Computed values

Within DFT (r2SCAN), Cs4KNaAs2 (P-6m2) is found to have a formation energy from the elements of -0.4 eV atom⁻¹.
Ba$_{2}$SrLa$_{4}$O$_{9}$ (R3) was studied in DFT (PBEsol), where its formation energy from the elements equals -3.2 eV atom⁻¹.
Mg$_{2}$YAs$_{2}$ (P$\bar{3}$m1) was studied in optB88-vdW (remark: doubtful: it includes the strain energy of another functional's geometry), where its formation energy from the elements equals -0.9 eV atom⁻¹.
Zn3Al (P4/mmm) was studied in MACE-MPA-0 (machine-learned potential), where its formation energy from the elements equals 0.0 eV atom⁻¹.
Pb2HgSnTe4 (P2/m) was studied in DFT (PBEsol), where its formation energy from the elements equals -0.3 eV atom⁻¹.
NaO$_{2}$Cl (C2/c) was studied in DFT (LDA) (remark: doubtful: it includes the strain energy of another functional's geometry), where its formation energy from the elements equals -0.9 eV atom⁻¹. Measurements on it find a formation enthalpy of -306 kJ/mol (298 K).
Ti3CuAl2 (P2/m) was studied in DFT (PBEsol), where its formation energy from the elements equals -0.3 eV atom⁻¹.
La$_{3}$NiAl$_{5}$ (P$\bar{6}$2m) was studied in hybrid DFT (HSE06), where its formation energy from the elements equals -0.5 eV atom⁻¹.
Sr2Ni4GeSi (P-3m1) was studied in hybrid DFT (HSE06) (remark: doubtful: it includes the strain energy of another functional's geometry), where its formation energy from the elements equals -0.5 eV atom⁻¹.
Within r2SCAN+D3(BJ), an isolated sheet of TiSnSe$_{4}$ (C2/m) (1L nanosheet) (remark: doubtful: it includes the strain energy of another functional's geometry) is found to have a formation energy from the elements of -0.7 eV atom⁻¹.
HfRhAl (Pnma) was studied in r2SCAN+SOC (remark: doubtful: it includes the strain energy of another functional's geometry), where its formation energy from the elements equals -0.9 eV atom⁻¹.
Si3CSn2 (Cm) was studied in DFT (PBEsol), where its formation energy from the elements equals 0.3 eV atom⁻¹.
Within r2SCAN+SOC, Ca$_{2}$Au$_{2}$Al (C2/c) (remark: doubtful: it includes the strain energy of another functional's geometry) is found to have a formation energy from the elements of -0.8 eV atom⁻¹.
Within optB88-vdW, Ta$_{12}$Sn$_{3}$Au (Fm$\bar{3}$) (remark: doubtful: it includes the strain energy of another functional's geometry) is found to have a formation energy from the elements of 0.1 eV atom⁻¹.
Sc$_{5}$Ti$_{3}$N$_{8}$ (R$\bar{3}$m) was studied in WC (remark: doubtful: it includes the strain energy of another functional's geometry), where its formation energy from the elements equals -2.0 eV atom⁻¹.
Mo$_{2}$VSe$_{6}$ (Cm) was studied in r2SCAN+rVV10 (remark: doubtful: it includes the strain energy of another functional's geometry), where its formation energy from the elements equals -0.7 eV atom⁻¹.